DFT results

According to r²SCAN+rVV10, RuPtNi<sub>2</sub>Al<sub>4</sub>(110) surface in P4mm (10.6 Å thin film) has an electronic DOS in a window of about ±0.2 eV centered on the Fermi energy of 0.395 states/eV per atom.
According to vdW-DF3-opt2, H<sub>8</sub>N<sub>2</sub>ClF in F-43m has a directional harmonic mean hole mass ⟨1/m<sub>h</sub>*⟩⁻¹ of 1.729 mₑ and a maximum zone-centre phonon frequency ω<sub>max</sub> of the modelled cell of 3133 1/cm.
At the HSE06 level, Ag<sub>3</sub>AuAl<sub>4</sub>S<sub>2</sub>Te<sub>6</sub> in P1 (remark: doubtful: it includes the strain energy of another functional's geometry) shows a ΔE<sub>mix</sub> vs. P1 Ag<sub>2</sub>Al<sub>2</sub>STe<sub>3</sub> and P1 Au<sub>2</sub>Al<sub>2</sub>STe<sub>3</sub> of -0.002 meV/atom.
At the TASK level, Mg<sub>2</sub>Ga<sub>2</sub>S<sub>5</sub> in P-3m1 shows an electron effective mass m* of 0.30 mₑ.
At the r2SCAN level, Zn substituting for In (site 1 of 2) in In2PbBr6 in R3 (1 in 8) shows an a-axis length of 7.449 Å, a unit-cell edge length c of 18.78 Å, a ⟨d<sub>NN</sub>⟩ (dopant site, 6-fold coordination) of 2.641 Å and a change in cell volume per atom of -2.099 %.
According to HSE06, a (110)-oriented film of W<sub>3</sub>GeSi<sub>5</sub> (around 9 Å in thickness) has an E<sub>vac</sub> − E<sub>F</sub> of 4.36 eV.
At the r2SCAN level, a neutral Mo antisite on the Co site (MoCo) (next to 10 Co and 2 Mo) in MoCo<sub>8</sub> in I4/mmm (cobalt-rich, 27 atoms/cell) shows a formation energy of -0.63 eV.
According to r2SCAN, MgYCo<sub>2</sub>Cu<sub>2</sub> in Imm2 has an avg. distance from Co to its 6 NNs of 2.483 Å.
According to HSE06, a neutral In antisite on the Al site (InAl) (site 1 of 2) in ordered In<sub>0.5</sub>Al<sub>0.5</sub>Sb in R3m (32-atom supercell, referenced to the pure elements) (remark: doubtful: it includes the strain energy of another functional's geometry) has a formation energy of 0.06 eV.
According to r2SCAN, Ba4MgSn in P4/mmm has a V/N of 49.1 Å^3/atom.
At the mBEEF level, ordered PbSe<sub>0.4</sub>Te<sub>0.6</sub>(100) surface in I4/mmm (8.9 Å thin film) shows a valence band maximum below the vacuum level of 4.96 eV.
According to LDA, a neutral O vacancy in BaH4O2Br2 in C2/c (36-atom cell) has a calculated largest eigenvalue gap in the neighborhood of the Fermi level of 4.338 eV and a calculated E<sub>LUMO</sub> − E<sub>HOMO</sub> of 4.338 eV.
At the mBEEF level, Y<sub>2</sub>VAsO<sub>8</sub> in I-4m2 shows an E<sub>form</sub> of -3.02 eV atom⁻¹.
At the HSE06 level, Sn substituting for Ga (SnGa) in a sheet of GaAlSe<sub>3</sub> (site fraction 1/6) shows a CBM depth below vacuum of 5.30 eV.
At the r2SCAN level, the (001) surface of LuAlO3 in Pnma (7.6 Å film) shows a valence band maximum below the vacuum level of 6.37 eV.
According to PBEsol, Ba substituting for La (BaLa) (site 2 of 2) in La<sub>3</sub>Y<sub>12</sub>Sc in P4/mmm (site fraction 1/6) has an a-axis length of 5.015 Å, a unit-cell edge length c of 20.01 Å, a ⟨d<sub>NN</sub>⟩ (dopant site, 12-fold coordination) of 3.616 Å and a change in cell volume per atom of 0.996 %.
According to mBEEF, Se substituting for Ga in wurtzite GaP in P63mc (1 in 24) has a M<sub>tot</sub> per cell of 1 Bohr magnetons and a largest on-site spin moment of 0.223 Bohr magnetons.
At the PBEsol level, the neutral Se vacancy (VSe) (site 6 of 6) in a sheet of SnPt<sub>3</sub>S<sub>2</sub>Se<sub>6</sub> (36-atom supercell, referenced to the pure elements) shows a formation energy of 2.10 eV.
According to r2SCAN, Y<sub>3</sub>ScIn<sub>4</sub>(110) surface in P4/mmm (10.3 Å thin film) has an electronic DOS in a window of about ±0.2 eV centered on the Fermi energy of 0.787 states/eV per atom.
According to r²SCAN+rVV10, ordered W<sub>3</sub>Se<sub>1.5</sub>S<sub>0.5</sub> in Amm2 has an E<sub>form</sub> of 0.12 eV atom⁻¹.
According to HSE06+D3, a 2D form of ScOI (scandium oxyiodide) in C2/m (number of layers: 1) has a calculated E<sub>g</sub> (direct) of 3.328 eV.
At the r2SCAN level, Hf substituting for Ta (HfTa) in Ti<sub>5</sub>Ta in P-62m (site fraction 1/6) shows an electronic DOS in a window of about ±0.4 eV centered on the Fermi energy of 1.294 states/eV per atom.
According to MS0, CsAsH(010) surface in C2/m (5.6 Å thin film) (remark: doubtful: it includes the strain energy of another functional's geometry) has a surface energy σ of 0.25 J/m².
According to r²SCAN+SOC, Pb substituting for Ge (PbGe) in SrRh<sub>2</sub>SiGe in I4mm (site fraction 1/5) has an electronic DOS in a window of about ±0.4 eV centered on the Fermi energy of 0.322 states/eV per atom.
At the TM level, Ti<sub>2</sub>CrZn(110) surface in P4/mmm (4.3 Å thin film) shows an E<sub>vac</sub> − E<sub>F</sub> of 4.26 eV.
At the HSE06 level, the (100) facet of FeIrPt6 intermetallic in I4/mmm, No. 139 (7.7 Å film) shows a net magnetization of 0.74 μB per atom.
At the LDA level, the neutral P vacancy (VP) (next to 7 Mg) in CaMg<sub>5</sub>P<sub>4</sub> in P-3m1 (40-atom host supercell) (remark: doubtful: the moment doesn't fit the electron count, so bands are partly filled on this k-mesh) shows a M<sub>tot</sub> per cell of 0.857 Bohr magnetons and a largest on-site spin moment of 0.044 Bohr magnetons.
According to PBEsol, Ga substituting for Hf (GaHf) in Heusler HfNi<sub>2</sub>Al (site fraction 1/8) has a substitution energy of 0.90 eV.
At the r²SCAN+SOC level, Hf<sub>3</sub>Si(111) surface in Pm-3m (7.3 Å thin film) (remark: doubtful: it includes the strain energy of another functional's geometry) shows a surface energy σ of 1.77 J/m².
According to PBEsol, LiNbTe2 in P63/mmc has a calculated largest eigenvalue gap in the neighborhood of the Fermi level of 0.503 eV and a calculated E<sub>LUMO</sub> − E<sub>HOMO</sub> of 0.503 eV.
According to PBEsol+DMFT, Co<sub>5</sub>Pt<sub>3</sub>Ni<sub>6</sub> in P3m1 has a maximum PM-phase persistent d-shell moment of 1.350 Bohr magnetons and a maximum instantaneous local moment of a d shell of 1.817 Bohr magnetons.
According to r²SCAN+SOC, Zr<sub>2</sub>TiAu in P4/mmm (remark: doubtful: it includes the strain energy of another functional's geometry) has an E<sub>form</sub> of -0.32 eV atom⁻¹.